Calculated properties

Q: What does hybrid DFT (HSE06) give for a sheet of NaSnBr3 (Cmc21) (1 layer) (remark: doubtful: it includes the strain energy of another functional's geometry)?
A: The E$_f$ is -1.2 eV atom⁻¹.

Q: What does PET-OMat-S (machine-learned potential) give for tetragonal In$_2$CdSiAs$_4$ (I-42m)?
A: The E$_f$ is -0.2 eV atom⁻¹.

Task: estimate the DFT (r2SCAN) result for tetragonal Rh$_5$Hf$_4$Sc (P4/mmm).
Answer: E$_f$ -0.9 eV atom⁻¹

Task: estimate the PET-OMat-S (machine-learned potential) result for orthorhombic Ni$_2$Y$_7$Se$_2$ (Imm2).
Answer: E$_f$ -0.8 eV atom⁻¹